Crystal  Space group  experiment  Functional  Remark  Density [g/cm³]
CeCl3·7H2O  P-1  density = 2.244 g/cm³ (X-ray density)  r2SCAN+rVV10  -  2.37
CeTe  Fm-3m  -  r2SCAN+rVV10  -  6.76
Al<sub>2</sub>Au<sub>2</sub>Sc  I4/mmm  -  r2SCAN  elastically unstable  8.87
C<sub>20</sub>H<sub>28</sub>MnNa<sub>2</sub>O<sub>26</sub>  C2/m  -  r2SCAN+U+rVV10  -  1.82